Q: What does r2SCAN+rVV10 give for the band of the S-H stretch of SH bonded to Hf (one mode per cell) at the reacting site after the step O-HfCl3* + H2S → O-HfCl2(SH)* + HCl (earlier: HfCl4 binds at O-H and loses Cl as HCl) on α-cristobalite SiO2(101) with 4.9 single silanols per nm² (1.6 nm² cell) (remark: the product may have lower forms)?
A: The mean length of the stretching bonds is 1.343 Å and the Cartesian force constant between the bond's two atoms (along the bond) is 25.1 eV/Å².

Task: estimate the r2SCAN+rVV10 result for the band of the O-H stretch of OH bonded to Si (2 modes per cell) at the reacting site before the step O-H* + MoO2Cl2 → O-MoO2Cl* + HCl on OH/H-terminated Si(100)-(2×1) (one of each per dimer, all OH on the same side of the dimer row) (computational cell 1.2 nm² in area).
Answer: mean length of the stretching bonds 0.963 Å and Cartesian force constant between the bond's two atoms (along the bond) 49.2 eV/Å²